Computed values

Compound & Space group & Case & Functional & Remark & Result \\
\hline
Ag2Au2GeSb3 & P4/mmm & - & TPSS & - & density of states within about 0.4 eV of the Fermi energy 0.480 states/eV per atom \\
TiTaNb & P3m1 & neutral $\mathrm{V_{Ta}}$ defect, supercell size: 27 atoms & BEEF-vdW & - & density of states within about 0.4 eV of the Fermi energy 1.468 states/eV per atom \\
Zr3Ru2Si4 & C2/m & neutral Si vacancy (9-fold site), 27-atom cell & GGA-PBEsol & - & density of states within about 0.4 eV of the Fermi energy 0.546 states/eV per atom \\
SrYGa & P4/nmm & neutral $\mathrm{V_{Y}}$ defect, supercell size: 24 atoms & HSE06 & - & density of states within about 0.4 eV of the Fermi energy 0.655 states/eV per atom \\
Y5NiPb3 & P63/mcm & Ag substituting for Ni, 1 in 4 & r²SCAN & - & density of states within about 0.4 eV of the Fermi energy 0.655 states/eV per atom \\
CoNi$_4$Cu$_3$ & P2/m & neutral $\mathrm{Cu_{Co}}$ defect, supercell size: 32 atoms & GGA-PBEsol & - & density of states within about 0.4 eV of the Fermi energy 1.228 states/eV per atom; spin polarization around the Fermi energy -42.14 %; net spin magnetization integrated over the cell 10.61 μB; maximum atom-resolved spin moment 1.741 μB \\
Hf7ZrN8 & P-1 & neutral Hf vacancy (site 4 of 4), 32-atom cell & HSE06 & - & density of states within about 0.4 eV of the Fermi energy 0.209 states/eV per atom \\
ScTi2Al4 & I4/mmm & - & GGA-PBEsol & - & density of states within about 0.4 eV of the Fermi energy 0.901 states/eV per atom \\
C15 YCo$_2$ & - & $\mathrm{Zr_{Y}}$ defect, 1/8 substitution & SOGGA11 & - & density of states within about 0.4 eV of the Fermi energy 1.377 states/eV per atom; spin polarization around the Fermi energy -46.88 %; net spin magnetization integrated over the cell 13.98 μB; maximum atom-resolved spin moment 1.040 μB \\
TiW7 & Im-3m & Zr substituting for Ti, 1 in 4 & r²SCAN & - & density of states within about 0.4 eV of the Fermi energy 0.426 states/eV per atom \\
Mg2LaZn3 & P6/mmm & - & LDA & - & density of states within about 0.4 eV of the Fermi energy 0.447 states/eV per atom \\
spinel Lu$_2$FeS$_4$ & - & $\mathrm{Br_{S}}$ defect, 1/16 substitution & GGA-PBEsol & - & density of states within about 0.4 eV of the Fermi energy 0.491 states/eV per atom; spin polarization around the Fermi energy -97.56 %; net spin magnetization integrated over the cell 15.02 μB; maximum atom-resolved spin moment 3.151 μB \\
ZnCr$_2$Te$_4$ & Fd-3m & neutral $\mathrm{V_{Cr}}$ defect, supercell size: 28 atoms & GGA-PBEsol & - & density of states within about 0.4 eV of the Fermi energy 0.366 states/eV per atom; spin polarization around the Fermi energy 34.89 %; net spin magnetization integrated over the cell 19.15 μB; maximum atom-resolved spin moment 3.025 μB \\
MoRh6Sn & P4/mmm & - & r²SCAN & - & density of states within about 0.4 eV of the Fermi energy 0.663 states/eV per atom \\
YPt$_3$P & Pm & $\mathrm{Se_{P}}$ defect, 1/6 substitution & MS-B86bl & - & density of states within about 0.4 eV of the Fermi energy 0.460 states/eV per atom \\
In$_2$TeSe & R-3m & neutral $\mathrm{Se_{Te}}$ defect, supercell size: 28 atoms & r2SCAN-L & - & density of states within about 0.4 eV of the Fermi energy 0.483 states/eV per atom \\
Mg3Pt4Zn & C2/m & Hg substituting for Zn, 1 in 4 & HSE06 & - & density of states within about 0.4 eV of the Fermi energy 0.203 states/eV per atom \\
Mn$_5$Si$_3$ & P6$_3$/mcm & $\mathrm{Sb_{Si}}$ defect, x_Sb = 16.7% & optB88-vdW & - & density of states within about 0.4 eV of the Fermi energy 0.876 states/eV per atom; spin polarization around the Fermi energy 0.99 %; net spin magnetization integrated over the cell 21 μB; maximum atom-resolved spin moment 3.112 μB \\
Zr$_8$C$_4$O & P-4m2 & neutral $\mathrm{V_{C}}$ defect (site 1 of 3), supercell size: 26 atoms & r2SCAN+rVV10 & - & density of states within about 0.4 eV of the Fermi energy 0.522 states/eV per atom \\
MgTi3C & Pm-3m & - & LDA & - & density of states within about 0.4 eV of the Fermi energy 0.677 states/eV per atom \\
Y5PtTe4 & Fmmm & - & GGA-PBEsol & - & density of states within about 0.4 eV of the Fermi energy 0.567 states/eV per atom \\
Pd$_5$AuIn$_2$ & I4/mmm & - & HSE06 & doubtful & density of states within about 0.4 eV of the Fermi energy 0.259 states/eV per atom \\
Al$_5$BN$_3$As$_3$ & P3m1 & neutral $\mathrm{B_{Al}}$ defect (site 1 of 5), supercell size: 48 atoms & HSE12s & - & density of states within about 0.4 eV of the Fermi energy 0.098 states/eV per atom \\
Nb$_2$AlSb$_3$ & P-4m2 & $\mathrm{Si_{Sb}}$ defect (8-fold site), 1/24 substitution & HSE06 & - & density of states within about 0.4 eV of the Fermi energy 0.202 states/eV per atom \\
CaAg2GaS4 & I-42m & Te substituting for S, 1 in 16 & HSE06 & - & density of states within about 0.4 eV of the Fermi energy 0.151 states/eV per atom \\
dinickel germanide & P6$_3$/mmc & $\mathrm{Ta_{Ge}}$ defect, x_Ta = 25% & GGA-PBEsol & - & density of states within about 0.4 eV of the Fermi energy 0.651 states/eV per atom \\
CaPdPtGe2 & I-4m2 & neutral Pt vacancy, 25-atom cell & HISS & - & density of states within about 0.4 eV of the Fermi energy 0.374 states/eV per atom \\
TaPd & P4/nmm & $\mathrm{W_{Pd}}$ defect, x_W = 25% & v2-sregTM & - & density of states within about 0.4 eV of the Fermi energy 0.746 states/eV per atom \\
CaNi$_4$O$_8$ & R-3m & - & LDA & - & density of states within about 0.4 eV of the Fermi energy 0.666 states/eV per atom; spin polarization around the Fermi energy 31.97 %; maximum atom-resolved spin moment 1.029 μB \\
Y5Pt2Ag & Fmmm & - & HSE06 & - & density of states within about 0.4 eV of the Fermi energy 0.819 states/eV per atom \\
Ta2NbW5 & P-4m2 & Sc substituting for Nb, 1 in 4 & BEEF-vdW & - & density of states within about 0.4 eV of the Fermi energy 0.653 states/eV per atom \\
Hf$_5$Ge$_3$ & P6$_3$/mcm & $\mathrm{In_{Ge}}$ defect, 1/12 substitution & r²SCAN & - & density of states within about 0.4 eV of the Fermi energy 0.461 states/eV per atom \\